First-principles data

DFT (r2SCAN) predicts that Rh2Pt9Ag (space group P4/mmm) has a field gradient Vzz (Rh) of -0.08 ×10²¹ V/m². hybrid DFT (HSE06) gives a F_Se center in wurtzite-stannite Cu2CdGeSe4 (crystallographic site 4b, atomic coordinates (0.23, 0.85, 0.86)) (remark: further charges may be stable) a transition level above valence band (+1/-1) of 0.87 eV and a transition level below conduction band (+1/-1) of 0.07 eV. r²SCAN+U gives BaCrAsO6 (space group P312) a rms displacement along one axis at 298 K (Ba) of 0.095 Å, a rms displacement along one axis at 298 K (Cr) of 0.073 Å, a rms displacement along one axis at 298 K (As) of 0.072 Å and a rms displacement along one axis at 298 K (O) of 0.091 Å. hybrid DFT (HSE06) predicts that a film of tetragonal CuGaS2(101) on tetragonal ZnGeP2(101), lattice match 2 (remark: this method missed its lab check) has a valence offset (film less substrate) of -0.42 eV and a conduction offset (film less substrate) of -0.10 eV. r²SCAN with HSE06 band edges gives amorphous SiO2 on Si0.5Ge0.5(001) (remark: the glass was annealed by switching bonds; this method missed its lab check) a hole barrier of 3.99 eV and a photoemission threshold of 3.18 eV. r²SCAN with HSE06 band edges gives a F_O center in Ba6SnNb4O18 (space group R-3m) (18h site at (0.16, 0.84, 0.53), under the most favorable growth conditions for the defect) (remark: further charges may be stable) a formation energy with Fermi level in mid gap of -0.43 eV. DFT (r2SCAN) predicts that La4Ir3 (space group I-43d) has a quadrupole coupling size (Ir) of 465 MHz and a highest NQR line (Ir) of 233 MHz. DFT (r2SCAN) gives moganite-type AlPO4 (space group P2/c) (for T = 300 K) a lattice thermal conductivity of 4.9 W/(m K), an isotopically pure lattice thermal conductivity of 4.9 W/(m K), a lattice thermal conductivity in 100 nm grains of 3.7 W/(m K), a lattice thermal diffusivity of 2.5 mm²/s and a heat capacity weighted anharmonic linewidth percent of frequency of 1.6. DFT (r2SCAN) predicts that SrPtIn3 (space group I4mm) has a field gradient Vzz (Pt) of -4.21 ×10²¹ V/m² and a field gradient's asymmetry (Pt) of 0.00. r²SCAN+rVV10 shifted to the HSE06 gap gives Rb2TiP2 (space group Ibam) a direct absorption at 589 nm of 6.7 per μm and an efficiency of an ideal solar cell 0.5 μm thick by direct absorption of 30.2 %. r²SCAN + spin-orbit coupling predicts that SrCo2Si (space group R-3m) has an orbital moments (spins along c, Si) of 0.003 μB and an orbital moments (spins along a, Si) of 0.000 μB. HSE06 + spin-orbit coupling gives the junction between GaAsSb (Sb content 75%) and In0.4375Ga0.5625P0.3125Sb0.6875, coherently strained to (110)-oriented InAs an electron barrier from the first layer into the second of 0.095 eV and a theoretical second layer's gap of 0.494 eV. DFT (r2SCAN) gives Cr2Pd9Au (space group P4/mmm) a field gradient Vzz (Au) of 2.30 ×10²¹ V/m² and a field gradient's asymmetry (Au) of 0.00. r²SCAN + spin-orbit coupling gives holes in the valence band of Sr2ZnAs2 (space group Cmc21) (remark: The undoped crystal's own electrons and holes change the coefficient by 10 μV/K or more up to 10¹⁸ per cm³ at 900 K, and the second set's often at heavier doping and lower temperature too. Those values hang on the gap, and on giving electrons and holes the same relaxation time. r2SCAN usually makes a gap too narrow. HSE06 gives these bands a gap of 1.12 eV) a highest power factor over relaxation time (with a coefficient of at least 100 microvolt per K, 600 K) of 14 ×10¹⁰ W/(m K² s). DFT (r2SCAN) predicts that Sc6FeGe2 (space group P-62m) has a Curie temperature of 380 K, a mean field temperature of 466 K, a Curie Weiss temperature of 466 K and a magnon bandwidth of 153 meV. r²SCAN + spin-orbit coupling predicts that holes in the valence band of Y2WO6 (space group P212121) (remark: The holes are so heavy that they may hop rather than move in bands, which the calculation assumes) has a highest power factor over relaxation time (300 K) of 4.9 ×10¹⁰ W/(m K² s), a highest power factor over relaxation time (600 K) of 8.1 ×10¹⁰ W/(m K² s) and a highest power factor over relaxation time (900 K) of 9.4 ×10¹⁰ W/(m K² s).